crystal & symmetry & system & functional & remark & result \\
\hline
gaseous CoEt(CO)3⁻ & - & doublet, rearranged, anion of: tricarbonyl(ethyl)cobalt & ωB97X-D3(BJ) & - & energy of zero-point vibrations 2.412 eV \\
the gas-phase ion-pair formation e⁻ + TaF5(OH2) → TaF4(OH2)⁺ + F⁻ + e⁻ & - & - & r2SCAN-D4//ωB97X-D3(BJ) & not checked against measurements & thermochemical threshold at 0 K 9.56 eV \\
aniline adsorbed on bare CoSi2(111), ending in a Si-Co-Si trilayer & - & coverage 0.91 per nm², intact & vdW-DF2 & - & shortest N_ads–Si_surf bond distance 2.19 Å \\
hydroxyl-covered (0001) face of alpha-Al2O3 bearing 15.3 bridged OH groups per square nanometre & - & F atom (bonded to Zr) of intact adsorbed ZrF4, coverage 0.73 × 10¹⁴ cm⁻² & HSE06 ΔSCF on r2SCAN+rVV10 geometries & not checked against measurements & F 1s core-level shift with respect to Zr-bound F in gaseous ZrF4 -4.84 eV \\
supported Sn_6 cluster on bare MgO(100) & - & most stable structure that is 3D or stands on the surface & r2SCAN+rVV10 & - & minimum Sn-Sn interatomic distance in the cluster 2.86 Å; shortest distance to a surface O atom 2.28 Å; cluster net charge from Bader analysis -0.14 e; net spin magnetisation of the cluster by Hirshfeld partitioning 0.0 μB; cluster/support interaction energy with the isolated cluster kept at its adsorbed geometry (positive for attraction) 1.39 eV \\
fragmentation of surface-bound CHCCCHC into surface-bound CHCC and CHC on the Si-terminated (021) plane of C49-type TiSi2 (a shortest, b longest) & - & - & harmonic transition-state theory on rev-vdW-DF2 & this method missed its lab check on barriers; the surface itself rearranges & 200 °C forward rate constant, log10(k/s⁻¹) 2.3; 300 °C forward rate constant, log10(k/s⁻¹) 4.4; 400 °C forward rate constant, log10(k/s⁻¹) 5.8 \\
gas-phase dissociation Ir(MeCp)(C2H4)2⁻ → Ir(C2H4)2 + MeCp⁻ & - & - & ωB97M-V//ωB97X-D3(BJ) & not checked against measurements; the ion is at best metastable & ΔE_diss(0 K) 1.48 eV \\
MgCp2 adsorbed on fluorinated β-Ga2O3(010), with 2.9 terminal F and 8.7 bridging F per nm² & - & adsorbed as the whole molecule, 0.73 per square nanometre & r2SCAN+rVV10 & partly dissociated, with a bond stretched by over 18%; the surface is metastable, as it has a lower form; a bond of the surface opens & distortion energy of the surface on adsorption 4.01 eV; E(adsorbate in adsorbed geometry) − E(relaxed free adsorbate) 4.79 eV; interaction energy between the deformed adsorbate and the deformed surface -12.25 eV; E_ads,nl (nonlocal dispersion part of the adsorption energy) -0.78 eV \\
gas-phase reaction SCl2 → SCl + Cl & - & - & PBE0-D3(BJ) & not checked against measurements & bond dissociation enthalpy (BDE) at 298 K 255.7 kJ mol⁻¹; ΔS_rxn at 298 K and 1 bar 120 J/(mol K) \\
cyclo[CCHCHCHCH] adsorbed on Si-terminated Mo3Si(110) & - & - & r2SCAN+rVV10//rev-vdW-DF2 & the same calculation in rev-vdW-DF2 missed its lab check & formation energy (reference species: CH4(g), H2(g)) 6.07 eV \\
zinc-blende GaP & - & O-Zn pair (O_P–Zn_Ga), total magnetization (μB): 0 for q = 0, 1 for q = -1 & r²SCAN & one charge is never the lowest (negative U); one vibration describes it poorly; such values missed their lab check & Huang–Rhys factor on the q = 0 potential energy surface, starting from the q = -1 structure 32; effective vibrational quantum ħΩ at charge 0 along the generalized coordinate Q between charge states 0 and -1 20 meV; Huang–Rhys factor on the q = -1 potential energy surface, starting from the q = 0 structure 4.9; effective vibrational quantum ħΩ at charge -1 along the generalized coordinate Q between charge states 0 and -1 16 meV; emission linewidth at 0 K for hole capture by the -1 charge state 0.14 eV \\
wurtzite ZnO & P63mc, no. 186 & Ge atom occupying a Zn lattice site, q = +2, without phonon-carrier scattering, orientational average & r2SCAN + T-matrix and Boltzmann transport & this method missed its lab check on dopants that give free carriers; the defect's scattering is probably a little low & critical defect concentration for a 10% drop in κ_L at 300 K 3.4e+19 cm⁻³; critical defect concentration for a 50% drop in κ_L at 300 K 4.7e+20 cm⁻³ \\